Simulation summary

[HSE06 on r2SCAN+rVV10 geometries] monoclinic (P21/c) ZrO2 with Gd on 12.5% of the cation sites, Ge on 6.25% of the cation sites and compensating vacancies on 3.12% of the O sites, stress-free, one quasi-random Zr26Gd4Ge2O62 cell (remark: not checked against measurements; the polar phase is strongly distorted; 4f levels left out): highest occupied state relative to that of the ferroelectric Pca2_1 phase (anion alignment) = -0.08 eV, lowest unoccupied level relative to that of the polar Pca21 phase, aligned at the anions = -0.40 eV
[HSE06 on r2SCAN+rVV10 geometries] antipolar orthorhombic (Pbca) ZrO2 with La on 12.5% of the cation sites, Ti on 6.25% of the cation sites and compensating vacancies on 3.12% of the O sites, stress-free, one quasi-random Zr26La4Ti2O62 cell (remark: not checked against measurements; the polar phase is strongly distorted): highest occupied state relative to that of the ferroelectric Pca2_1 phase (anion alignment) = -0.05 eV, lowest unoccupied level relative to that of the polar Pca21 phase, aligned at the anions = 0.27 eV
[HSE06 on r2SCAN+rVV10 geometries] antipolar Pbca phase of ZrO2 with 25% Ce substitution on the cation sublattice, zero external stress, random alloy modelled by one Zr24Ce8O64 SQS (remark: not checked against measurements; the polar phase is strongly distorted): highest occupied state relative to that of the ferroelectric Pca2_1 phase (anion alignment) = -0.09 eV, lowest unoccupied level relative to that of the polar Pca21 phase, aligned at the anions = -0.01 eV
[HSE06 on r2SCAN+rVV10 geometries] Al-substituted Pbca HfO2 (antipolar orthorhombic), Al/(all cations) = 6.25%, compensating O vacancy site fraction = 1.56%, zero external stress, random alloy modelled by one Hf30Al2O63 SQS (remark: not checked against measurements): highest occupied state relative to that of the ferroelectric Pca2_1 phase (anion alignment) = 0.09 eV, lowest unoccupied level relative to that of the polar Pca21 phase, aligned at the anions = 0.01 eV
[HSE06 on r2SCAN+rVV10 geometries] antipolar orthorhombic (Pbca) HfO2 with Al on 12.5% of the cation sites and compensating vacancies on 3.12% of the O sites, with the dopants clustered on neighbouring sites, Hf28Al4O62 periodic cell, no epitaxial constraint, relaxed lattice (remark: not checked against measurements): highest occupied state relative to that of the ferroelectric Pca2_1 phase (anion alignment) = -0.08 eV, lowest unoccupied level relative to that of the polar Pca21 phase, aligned at the anions = 0.01 eV
[HSE06 on r2SCAN+rVV10 geometries] m-ZrO2 (space group P21/c) with substitutional La at 3.12% and Al at 3.12% of cation sites plus charge-compensating vacancies at 1.56% of O sites, zero external stress, random alloy modelled by one Zr30LaAlO63 SQS (remark: not checked against measurements): highest occupied state relative to that of the ferroelectric Pca2_1 phase (anion alignment) = 0.04 eV, lowest unoccupied level relative to that of the polar Pca21 phase, aligned at the anions = -0.10 eV
[HSE06 on r2SCAN+rVV10 geometries] antipolar orthorhombic (Pbca) HfO2 with Ce on 12.5% of the cation sites, with the dopants filling adjacent cation planes in turn, normal to the polar phase's c axis, Hf28Ce4O64 periodic cell, no epitaxial constraint, relaxed lattice (remark: not checked against measurements): highest occupied state relative to that of the ferroelectric Pca2_1 phase (anion alignment) = -0.11 eV, lowest unoccupied level relative to that of the polar Pca21 phase, aligned at the anions = -0.01 eV
[HSE06 on r2SCAN+rVV10 geometries] ZrO2 in the tetragonal P42/nmc structure with Cd replacing 9.38% of the cations, charge-balanced by vacancies on 4.69% of the O sites, zero external stress, random alloy modelled by one Zr29Cd3O61 SQS (remark: not checked against measurements; the polar phase is strongly distorted; the tetragonal cell is distorted, and is tetragonal only on average): highest occupied state relative to that of the ferroelectric Pca2_1 phase (anion alignment) = -0.17 eV, lowest unoccupied level relative to that of the polar Pca21 phase, aligned at the anions = -0.11 eV
[HSE06 on r2SCAN+rVV10 geometries] La,W co-doped antipolar orthorhombic Pbca HfO2 with 12.5% La and 6.25% W on the cation sites, zero external stress, random alloy modelled by one Hf26La4W2O64 SQS (remark: not checked against measurements): highest occupied state relative to that of the ferroelectric Pca2_1 phase (anion alignment) = 0.09 eV, lowest unoccupied level relative to that of the polar Pca21 phase, aligned at the anions = -0.01 eV
[HSE06 on r2SCAN+rVV10 geometries] antipolar orthorhombic (Pbca) ZrO2 with Lu on 12.5% of the cation sites and Ta on 12.5% of the cation sites, stress-free, one quasi-random Zr24Lu4Ta4O64 cell (remark: not checked against measurements): highest occupied state relative to that of the ferroelectric Pca2_1 phase (anion alignment) = -0.06 eV, lowest unoccupied level relative to that of the polar Pca21 phase, aligned at the anions = -0.16 eV
[HSE06 on r2SCAN+rVV10 geometries] antipolar orthorhombic Hf0.5Zr0.5O2 (Pbca) with 12.5 cat.% La, 6.25 cat.% Ce and charge-compensating oxygen vacancies (3.12% of O sites), zero external stress, random alloy modelled by one Hf13Zr13La4Ce2O62 SQS (remark: not checked against measurements; the polar phase is strongly distorted; the antipolar phase is strongly distorted): highest occupied state relative to that of the ferroelectric Pca2_1 phase (anion alignment) = -0.10 eV, lowest unoccupied level relative to that of the polar Pca21 phase, aligned at the anions = 0.02 eV
[HSE06 on r2SCAN+rVV10 geometries] antipolar orthorhombic (Pbca) HfO2 with Ti on 3.12% of the cation sites, stress-free, one quasi-random Hf31TiO64 cell (remark: not checked against measurements): highest occupied state relative to that of the ferroelectric Pca2_1 phase (anion alignment) = -0.12 eV, lowest unoccupied level relative to that of the polar Pca21 phase, aligned at the anions = -0.05 eV